Computed values

We ran rev-vdW-DF2 on Ni(tmeda)Cl adsorbed on Al-terminated Ni2Al3(10-11) (tmeda: tetramethylethylenediamine) and found that its nickel–chlorine bond length in the adsorbate is 2.42 angstrom.